Bi-doped Si (Fd-3m, 9.2×10²⁰ cm⁻³, 1.85 at.% substitutional Bi), periodic neutral impurities, r2SCAN lattice of the undoped host, spin-orbit coupling neglected by DFT-r2SCAN (remark: not checked against measurements) → Ω_cell × rms electron–dopant matrix element M_kk′ for k and k′ 1.09 Å⁻¹ apart at 0.14 eV from the band edge 48 eV Å³
InGaZnO4 (space group R3m) doped with 3.1×10²¹ cm⁻³ Y on 25% of the Ga sites, Ga and Zn on separate crystal planes, periodically arranged neutral dopants, cell fixed to the undoped r2SCAN one, spin-orbit interaction omitted by LAK on r²SCAN geometries (remark: not checked against measurements) → Ω_cell × rms electron–dopant matrix element M_kk′ for k and k′ 1.12 Å⁻¹ apart at 2.69 eV from the band edge 81 eV Å³
β-Ga2O3 (C2/m) with substitutional Y_Ga at a concentration of 1.6×10²¹ cm⁻³ (4.17% of Ga sites), ordered neutral dopants, site CN = 6 (O neighbors), undoped-host lattice (r2SCAN), site sym. m, w/o SOC by LAK on r²SCAN geometries (remark: not checked against measurements) → Ω_cell × rms electron–dopant matrix element M_kk′ for k and k′ 0.67 Å⁻¹ apart at 1.21 eV from the band edge 43 eV Å³
carbon-doped SiGe (F-43m) with a dopant concentration of 7.3×10²⁰ atoms/cm³ (3.12% of the silicon replaced), chemically ordered alloy, periodic neutral impurities, r2SCAN lattice of the undoped host, spin-orbit coupling neglected by DFT-r2SCAN (remark: not checked against measurements) → Ω_cell × rms electron–dopant matrix element M_kk′ for k and k′ 0.57 Å⁻¹ apart at 0.04 eV from the band edge 4 eV Å³
4H-SiC (P63mc) with a substitutional N concentration of 1.0×10²¹/cm³ (2.08% of C lattice sites), dopants: neutral and periodic, site: quasi-cubic, neighbors: 4 Si, lattice: undoped r2SCAN, site symmetry: 3m, SOC: off by DFT-r2SCAN (remark: not checked against measurements; another form is close in energy, and other methods may prefer it) → Ω_cell × rms electron–dopant matrix element M_kk′ for k and k′ 1.18 Å⁻¹ apart at 0.00 eV from the band edge 59 eV Å³
heavily C-doped Si3Ge (P-4m2) with 6.25% substitution on the Ge sublattice (7.5×10²⁰ cm⁻³), chemically ordered alloy, periodic neutral impurities, r2SCAN lattice of the undoped host, spin-orbit coupling neglected by TASK on r²SCAN geometries (remark: not checked against measurements) → Ω_cell × rms electron–dopant matrix element M_kk′ for k and k′ 0.57 Å⁻¹ apart at 0.21 eV from the band edge 18 eV Å³
monoclinic β-Ga2O3 (C2/m) with 2.5% of the Ga atoms replaced by In (9.5×10²⁰ cm⁻³), dopants: neutral and periodic, site neighbors: 6 O, lattice: undoped r2SCAN, SOC: off by DFT-r2SCAN (remark: not checked against measurements) → Ω_cell × rms electron–dopant matrix element M_kk′ for k and k′ 0.67 Å⁻¹ apart at 1.19 eV from the band edge 13 eV Å³
sulfur-doped InAs (F-43m) with a dopant concentration of 2.8×10²⁰ atoms/cm³ (1.56% of the arsenic replaced), neutral dopant repeated periodically, cell clamped at the dopant-free r2SCAN+rVV10 lattice, SO coupling ignored by LAK on r²SCAN geometries (remark: not checked against measurements) → Ω_cell × rms electron–dopant matrix element M_kk′ for k and k′ 0.45 Å⁻¹ apart at 1.25 eV from the band edge 130 eV Å³
GaAs:Ge (F-43m, [Ge] = 1.4×10²¹ cm⁻³, 6.25% of the Ga sublattice), periodic neutral impurities, r2SCAN lattice of the undoped host, spin-orbit coupling neglected by TASK on r²SCAN geometries (remark: not checked against measurements) → Ω_cell × rms electron–dopant matrix element M_kk′ for k and k′ 1.11 Å⁻¹ apart at 0.41 eV from the band edge 110 eV Å³
selenium-doped P6₃mc GaN with 1.39% substitution on the nitrogen sublattice (6.1×10²⁰ dopant atoms/cm³), periodic neutral impurities, r2SCAN lattice of the undoped host, spin-orbit coupling neglected by TASK on r²SCAN geometries (remark: not checked against measurements) → Ω_cell × rms electron–dopant matrix element M_kk′ for k and k′ 0.40 Å⁻¹ apart at 0.65 eV from the band edge 94 eV Å³
InGaZnO4 (space group R3m) with 4% Al substitution on the Ga sublattice (4.9×10²⁰ cm⁻³), Ga and Zn on separate crystal planes, periodically arranged neutral dopants, cell fixed to the undoped r2SCAN one, spin-orbit interaction omitted by DFT-r2SCAN (remark: not checked against measurements) → Ω_cell × rms electron–dopant matrix element M_kk′ for k and k′ 0.50 Å⁻¹ apart at 0.80 eV from the band edge 34 eV Å³
4H-SiC (P63mc) with a substitutional Sn concentration of 1.3×10²¹/cm³ (2.78% of Si lattice sites), periodically repeated neutral dopants, h site coordinated by 4 C, r2SCAN lattice constants of the pristine host, site symmetry 3m, no SOC by HSE06 on r²SCAN geometries (remark: not checked against measurements; another form is close in energy, and other methods may prefer it) → Ω_cell × rms electron–dopant matrix element M_kk′ for k and k′ 0.79 Å⁻¹ apart at 0.40 eV from the band edge 9 eV Å³